First-principles data

Sc₄SnBi in Imma, orthorhombic / GAM (remark: doubtful: it includes the strain energy of another functional's geometry) / alloy formation enthalpy from the P4/nmm parent compounds Sc₂Sn and Sc₂Bi -12.55 meV atom⁻¹